Calculated properties

Task: estimate the r²SCAN result for H2Si2C2O [P-3m1].
Answer: density 2.34 g/cm³, energy above competing phases 53 meV/atom and cohesive energy 5.40 eV/atom

Q: What does r²SCAN give for Mg13InTe7Se7 [R3] (temperature: 300, carriers: electrons, doping: 19)?
A: The ratio of the best axis's peak power factor with electrons at 300 K by AMSET to the worst axis's at that doping is 2.2, the peak figure of merit with electrons at 300 K for an assumed lattice is 0.07, the electrons' deformation potential is 1.4 eV, the electronic permittivity, as AMSET was given it is 5.1 and the static permittivity, as AMSET was given it is 8.1.